r²SCAN gives orthorhombic Sn2CuPtNa2 (Cccm) a magnetic moment of 0.00 μB/atom.